First-principles data

Q: What does HSE06 + spin-orbit coupling give for monoclinic SrP3 [C2/m]?
A: The undoped conductivity over relaxation time (300 K) is 0.0024 ×10¹⁸ per Ω m s, the undoped conductivity over relaxation time (600 K) is 0.14 ×10¹⁸ per Ω m s and the undoped conductivity over relaxation time (900 K) is 0.70 ×10¹⁸ per Ω m s.

Task: estimate the r2SCAN+rVV10 and r2SCAN result for SrCaMgSbAs [Cmc21].
Answer: largest longitudinal e 0.25 C/m², largest longitudinal d 4.6 pC/N, largest shear d 8.1 pC/N, size of hydrostatic d 0.8 pC/N, largest longitudinal g 32.8 mV m/N and largest thickness coupling k2 0.6 %

Task: estimate the HSE06 + spin-orbit coupling result for holes in half-Heusler LuNiSb [F-43m].
Answer: highest power factor over relaxation time (with a coefficient of at least 100 microvolt per K, 300 K) 5.9 ×10¹⁰ W/(m K² s)

Q: What does HSE06 + spin-orbit coupling give for electrons in Sr4PdTi3O12 [P-1]?
A: The Seebeck coefficient at 600 K (doping 1e+18 per cm³) is -540 μV/K, the Seebeck coefficient at 600 K (doping 1e+19 per cm³) is -342 μV/K, the Seebeck coefficient at 600 K (doping 1e+20 per cm³) is -151 μV/K and the Seebeck coefficient at 600 K (doping 1e+21 per cm³) is -65 μV/K.

Q: What does r2SCAN give for hexagonal BaCa2Y6O12 [P-6]?
A: The strongest Raman line is 165 cm-1, the strongest Raman line percent of area is 21, the strongest Raman line efficiency is 53 ×10⁻⁹ per cm per sr, the total Raman efficiency is 250 ×10⁻⁹ per cm per sr and the mean electronic permittivity is 3.92.

Q: What does r2SCAN+rVV10 give for monoclinic ZrTe3 [P21/m]?
A: The rms displacement along one axis at 0 K (Zr) is 0.038 Å and the rms displacement along one axis at 0 K (Te) is 0.039 Å.

Task: estimate the HSE06 + spin-orbit coupling result for holes in MgAu2O4 [I41/a].
Answer: Seebeck coefficient at 300 K (doping 1e+18 per cm³) 587 μV/K, Seebeck coefficient at 300 K (doping 1e+19 per cm³) 394 μV/K, Seebeck coefficient at 300 K (doping 1e+20 per cm³) 236 μV/K and Seebeck coefficient at 300 K (doping 1e+21 per cm³) 137 μV/K

Task: estimate the r2SCAN result for orthorhombic CaIrO3 [Pnma].
Answer: mean phonon frequency (Ca) 225 cm-1, mean phonon frequency (Ir) 180 cm-1 and mean phonon frequency (O) 426 cm-1